Calculated properties

| crystal | space group | functional | remark | net spin moment [Bohr magnetons per atom] |
|---|---|---|---|---|
| tetragonal Fe4Ni5 | P4/mmm, no. 123 | r²SCAN | - | 1.7 |
| Na2SO3 | P-3 | r2SCAN+U+rVV10 | - | 0.0 |
| monoclinic Cu8Fe2O5(PO4)4 | C2, no. 5 | r2SCAN+U | - | 0.0 |
| cubic Ba2IrSiO6 | Fm-3m, no. 225 | r²SCAN | the magnetic order is undecided | 0.1 |
| Ga3Se4 | P-43m | r2SCAN+rVV10 | - | 0.0 |
| cubic Sc2RhIn | Fm-3m, no. 225 | r²SCAN | - | 0.0 |
| tetragonal Nb2Te | P4/nmm, no. 129 | r²SCAN | the magnetic order is undecided | 0.0 |
| monoclinic Li4Sr3Ge2N6 | C2/m, no. 12 | r²SCAN | - | 0.0 |
| Ba2Mg3Si4 | C2/m | r²SCAN | - | 0.0 |
| triclinic ScMoO4 | P-1, no. 2 | r²SCAN | - | 0.0 |
| Sc5SiSe5 | C2/m | r²SCAN | - | 0.0 |
| tetragonal TmRu2Ge2 | I4/mmm, no. 139 | r²SCAN | 4f moments left out | 0.0 |